When the reaction Si-H* + SiH3Cl → Si-SiH3* + HCl on Si0.5Ge0.5(100)-(2×1), with one H on each dimer atom (1.22 nm² cell) is calculated with r2SCAN+rVV10 (remark: one random arrangement of the alloy), the Si–Si distance of the new bond in the product state is 2.33 Å.